[r2SCAN+rVV10] amorphous Si67Ca33 oxynitride with 18% N (remark: a learned potential made the glass; this method failed its lab check; its conductivities tend to be low): Allen-Feldman thermal conductivity (100 K) = 0.448 W/(m K), Allen-Feldman thermal conductivity (150 K) = 0.620 W/(m K), Allen-Feldman thermal conductivity (200 K) = 0.735 W/(m K), Allen-Feldman thermal conductivity (250 K) = 0.817 W/(m K), Allen-Feldman thermal conductivity (400 K) = 0.957 W/(m K), Allen-Feldman thermal conductivity (500 K) = 1.01 W/(m K)
[r2SCAN+rVV10] a-Hf0.59Si0.29Y0.12O1.94 (remark: a learned potential made the glass; this method failed its lab check; its conductivities tend to be low): Allen-Feldman thermal conductivity (100 K) = 0.360 W/(m K), Allen-Feldman thermal conductivity (150 K) = 0.488 W/(m K), Allen-Feldman thermal conductivity (200 K) = 0.584 W/(m K), Allen-Feldman thermal conductivity (250 K) = 0.653 W/(m K), Allen-Feldman thermal conductivity (400 K) = 0.771 W/(m K), Allen-Feldman thermal conductivity (500 K) = 0.810 W/(m K)
[r2SCAN+rVV10] a-Si–B–H (28 at.% Si, 55 at.% B and 17 at.% H, 1.849 g/cm3) (remark: a learned potential made the glass; this method failed its lab check; its conductivities tend to be low): Allen-Feldman thermal conductivity (600 K) = 0.585 W/(m K)
[r2SCAN+rVV10] a-Al0.53Ba0.22Hf0.13Sr0.12O1.395 (remark: a learned potential made the glass; this method failed its lab check; its conductivities tend to be low): Allen-Feldman thermal conductivity (100 K) = 0.339 W/(m K), Allen-Feldman thermal conductivity (150 K) = 0.459 W/(m K), Allen-Feldman thermal conductivity (200 K) = 0.545 W/(m K), Allen-Feldman thermal conductivity (250 K) = 0.607 W/(m K), Allen-Feldman thermal conductivity (400 K) = 0.710 W/(m K), Allen-Feldman thermal conductivity (500 K) = 0.743 W/(m K)